Computed values

Calculations on Mo substituting for As in NaNiAsO4 [R-3] (1 in 6) with BLYP yield a total magnetization of the cell of 11 μB and a max. atomic spin moment m$_s$ of 1.525 μB.
With PBEsol, we obtain for a Pb$_\text{As}$ center (4-fold site) in CdAs$_4$ [P2$_1$/c] (1 in every 24 substituted) a DOS within ~0.4 eV of E$_F$ of 0.166 states/eV per atom.
With HSE06, we obtain for a Ni$_\text{Al}$ center in Nb$_3$Al$_2$C [P4$_1$32] (1 in every 8 substituted) a calculated electronic gap between occupied and empty levels of 0.000 eV.
Calculations on a (110) film of MnFe$_2$Ge (ca. 8 Å thick, outermost iron exchanged for ruthenium) with r²SCAN (remark: doubtful) yield a spin polarisation of the electronic states near the Fermi level of -18.18 %.
With PBE0@PBE, we obtain for the (110) surface of beta-cristobalite-type GeO2 [I-42d] (5.4 Å film) a valence band maximum below the vacuum level of 9.78 eV.
With PET-OMat-S (machine-learned potential), we obtain for Co$_2$NiPd$_{11}$Sb$_2$ [I4/mmm] a polycrystalline shear wave velocity of 2.066 km s⁻¹ and a Θ$_D$ (elastic) of 279.1 K.
Calculations on CaTi$_2$Ir$_2$ [I4/mmm] with MACE-MPA-0 (machine-learned potential) yield a formation energy of -0.72 eV/atom.
With EV93, we obtain for Y$_2$Hf$_2$N$_3$(001) [C2/m] (d$_{slab}$ = 10.9 Å) a DOS within ~0.2 eV of E$_F$ of 0.477 states/eV per atom.
With r²SCAN, we obtain for Si substituting for Te in HgTe [F-43m] (1 in 27) a calculated electronic gap between occupied and empty levels of 0.000 eV.
Calculations on a sheet of SnZnSSe [P3m1] (2 layers) with r²SCAN+rVV10 yield a cleaving energy of 0.33 J/m^2.
With r²SCAN, we obtain for Na$_2$NiH$_4$ [I4/mmm] an a of 3.444 Å and a unit cell dimension c of 11.33 Å.
Calculations on Ta5Nb3 [P4/mmm] with PBEsol yield a K$_0$ of 198 GPa.
Measurements on Nb4CoP (P4/mcc) find a = 6.118, c = 4.996 Å (Nb4CoSi type, X-ray diffraction). Calculations on Nb4CoP [P4/mcc] with r²SCAN yield an a of 6.115 Å and a unit cell dimension c of 5.001 Å.
With r²SCAN, we obtain for Ti substituting for Sc in Y5Sc4In4 [P-1] (1 in 8) a substitutional energy of 0.49 eV.
Calculations on the (100) surface of MgHf2Ni2 [P4/mbm] (3.6 Å film) with PBEsol+DMFT yield a max. long-lived d moment (PM state) of 0.051 μB, a maximum instantaneous local moment of a d shell of 1.022 μB and a QP mass enhancement of 1.065.
Calculations on MgYScAl [F$\bar{4}$3m] with PBEsol yield a DOS within ~0.2 eV of E$_F$ of 0.638 states/eV per atom, an average electron speed at the Fermi level of 3.157 10⁵ m/s, an isotropic shear modulus μ (Hill approximation) of 39.91 GPa, a Hill-averaged Young's modulus of 98.68 GPa, a c$_{11}$ of 86.04 GPa and a c$_{12}$ of 50.57 GPa.